Formula; System; Functional; Remark; Mean Bader charge of Te [e]; Mean Bader charge of Hf [e]; Mean Bader charge of O [e]
tetragonal (P42/nmc) HfO2 with Te on 6.25% of the cation sites; stress-free, one quasi-random Hf30Te2O64 cell; r2SCAN+rVV10; the tetragonal cell is distorted, and is tetragonal only on average; 2.48; 2.74; -1.36